DFT results

formula, theory, remark, activation energy from the adsorbed reactant [eV]
CH2OH(a) → CH2(a) + OH(a) on the ruthenium (10-15) surface, r2SCAN+rVV10//rev-vdW-DF2, the same calculation in rev-vdW-DF2 missed its lab check, 0.58